Task: estimate the a collision-limit estimate on r²SCAN-D4//PBE0-D3(BJ) result for the gas-phase reaction GaMe2(SMe) → GaMe2 + SMe (remark: not checked against measurements).
Answer: log10 of an upper bound on the high-pressure rate constant in s⁻¹ at 200 °C -18.9, log10 of an upper bound on the high-pressure rate constant in s⁻¹ at 300 °C -12.3 and log10 of an upper bound on the high-pressure rate constant in s⁻¹ at 400 °C -7.8

Task: estimate the r2SCAN meta-GGA result for Rh at an Ru site in a-Ru50Ti50 (mean value over the sites sampled) (remark: not checked against measurements; a learned potential made the glass; sites were chosen for an easy hop of the host's atom).
Answer: binding energy to a neighboring Ru vacancy (positive = attractive) 0.06 eV and energy barrier for hopping into an adjacent Ru vacancy 0.54 eV

Task: estimate the LC-ωPBE-D3(BJ)/SMD//B3LYP-D4 result for the cleavage of the Ti–O bond by H3PO4 in water for the TiF3-OTi(OH)3 cluster model of TiO2 (with 3 extra explicit water molecules and 1 M etchant, route where the new group first attaches to the metal) (remark: this method missed its lab check; the metal has fewer neighbors than in many solids, so may react far more easily than its film; the metal may hold too few waters; ωB97M-V's barriers on metals are below measured ones; forms with a further bridge, which can be much lower, were left out).
Answer: Δ‡G at 25 °C (greatest increase from the reactants or any preceding local minimum) 36.9 kJ/mol and log10 of the per-bond transition state theory rate in s⁻¹ at 25 °C in 1 M etchant 6.3

Task: estimate the ωB97M-V/C-PCM//B3LYP-D4 result for the Si–H hydrolysis step for SiH(SiH3)2-H in water, facilitated by HF (silicon cluster model) (3 additional explicit water molecules, 1 M etchant, associative mechanism) (remark: this method missed its lab check; in ωB97M-V/SMD it lies below a neighboring minimum, so is no barrier from that side).
Answer: Gibbs free energy of TS2 (Si–H bond cleavage with H transfer) relative to the separated reactants at 25 °C 131.9 kJ/mol

Task: estimate the PBE0-D3(BJ)//ωB97X-D3(BJ) result for the gas-phase dissociative electron attachment e⁻ + SiCl(NCO) → SiCl⁻ + NCO (remark: not checked against measurements).
Answer: 0 K thermochemical limit for the reaction 3.37 eV

Task: estimate the CCSD(T)//ωB97X-D3(BJ) result for the gas-phase EI fragmentation pathway CH2OH + e⁻ → [CH2]⁺ + OH + 2e⁻ (parent molecule: hydroxymethyl radical) (remark: not checked against measurements).
Answer: 0 K thermochemical limit for the reaction 14.83 eV

Task: estimate the rev-vdW-DF2 result for CH2C adsorbed on the Al/Rh-terminated RhAl(110) surface (remark: this method missed its lab check).
Answer: formation energy referenced to gas-phase CH4 and H2 2.64 eV

Task: estimate the r²SCAN+rVV10 with HSE06 band edges result for a phosphorus substitutional on selenium in GeAsSe (Pnna, no. 52) (remark: this method missed its lab check).
Answer: highest thermodynamically stable charge state 1 e and lower end of the stable charge-state range -1 e

Task: estimate the HISS result for regular Ga–O bond near the interface between amorphous InGaZnO4 and amorphous Al2O3 on top of it (2.3 Å into the amorphous InGaZnO4 from interface 1, total charge 0, reaction: among the atoms of Ga-O + H2, a step that breaks Ga-O, In-O, In-O, In-O, Zn-O, Zn-O, Zn-O, O-Al and H-H and forms In-O, In-O, Zn-O, Zn-H, Zn-O, O-H and O-Al) (remark: one path at one site in one model; may include a change elsewhere in the stack; not checked against measurements).
Answer: reaction energy 0.39 eV

Task: estimate the optB88-vdW//rev-vdW-DF2 result for the reaction Co(acac)3(g) + 2 SiH4(g) → CoSi2(s) + 2 CH3CCH(g) + 3 CH2CO(g) + 3 CO(g) + 15/2 H2(g) (acac: acetylacetonate) (remark: this method missed its lab check, putting depositions too far uphill).
Answer: ΔE_rxn (electronic) 11.99 eV, reaction Gibbs energy at 200 °C with all gaseous species at partial pressures of 1 bar 1.57 eV, reaction Gibbs energy at 300 °C with all gaseous species at partial pressures of 1 bar -0.28 eV and reaction Gibbs energy at 400 °C with all gaseous species at partial pressures of 1 bar -2.13 eV

Task: estimate the rev-vdW-DF2//r²SCAN+rVV10 result for the reaction O(surface) + F2(g) → 2 F(surface) + 1/2 O2(g) on initially clean m-ZrO2(-111) after O → 2 F exchange at 1.5 O sites per nm² (lateral cell area of 1.33 nm²) (remark: not checked against measurements).
Answer: integral reaction energy at this coverage, averaged from zero coverage -5.29 eV

Q: What does DD-RSH-CAM give for a nitrogen interstitial defect in C (Fd-3m, no. 227) (remark: a lower state may be missing; this method missed its lab check)?
A: The charge-state transition level (+/0) referenced to the VBM is 0.90 eV, the charge-state transition level (+/0) under the CBM is 4.66 eV, the charge-state transition level (0/−) referenced to the VBM is 4.13 eV and the charge-state transition level (0/−) under the CBM is 1.43 eV.

Task: estimate the transition-state theory on rev-vdW-DF2//r²SCAN+rVV10 result for the reaction N-H* + Hf(NMe2)4 → N-Hf(NMe2)3* + HNMe2 (Hf(NMe2)4 = tetrakis(dimethylamido)hafnium) at a full inhibitor layer of butanal (bound by butanal → C4H8O*; 0.9 per nm²) on amorphous Si3N4 with 4.3 NH2 and 4.3 NH per nm² (1.16 nm² cell, gas at 10 Pa) (remark: not checked against measurements; its edge-sharing tetrahedra may be unusually reactive; one patch of a glass that a learned potential made; the slab has a lower form; with estimated vibrations).
Answer: log10 of the net rate per site in s⁻¹ at 150 °C, ignoring competing reactions -0.5, log10 of the net rate per site in s⁻¹ at 250 °C, ignoring competing reactions -1.9 and log10 of the net rate per site in s⁻¹ at 350 °C, ignoring competing reactions -2.7

Task: estimate the ωB97M-V/SMD//B3LYP-D4 result for the first intermediate in the aqueous oxidation of the Ge-Si bond of GeH(OH)2-SiH3 (a cluster model of SiGe) by H2O2 (3 further explicit waters, etchant at 1 mol/L, multistep oxidation; at this point: with the bond whole).
Answer: Wiberg index of the scissile Ge–Si bond to the leaving group 0.87, IAO charge on the central Ge atom 0.90 e and IAO charge on the leaving Si 0.61 e

Task: estimate the HSE06 hybrid DFT result for defect complex of an oxygen vacancy and an added fluorine atom near the a-HfO2/a-In3GaZn2O8 heterointerface (1.2 Å into the a-In3GaZn2O8 from interface 1) (remark: one site in one model; the defect moves or rebonds away from this site; a lower structure may be missing; not checked against measurements).
Answer: E_b(F) at E_F = E_V of a-In3GaZn2O8 (vs. free F atom, E_b > 0 means bound) 2.51 eV, energy gain on capture of a free F atom (positive if bound), Fermi level at the centre of the a-In3GaZn2O8 gap 3.64 eV and dissociation energy for release of a free F atom, E_F = E_CBM of a-In3GaZn2O8 4.78 eV

Task: estimate the r²SCAN+rVV10//rev-vdW-DF2 result for BCl adsorbed on Ni(111) (remark: the same calculation in rev-vdW-DF2 missed its lab check).
Answer: E_form (ref. BH3(g), HCl(g), H2(g)) -2.37 eV